First-principles data

formula, symmetry, case, functional, result
NbAs, "I41md, tetragonal", (103) surface, r2SCAN meta-GGA, E_surf 1.96 J m-2
LiMg7Hg23BS32, "Cm, monoclinic", -, HSEsol, computed band-gap energy 1.34 eV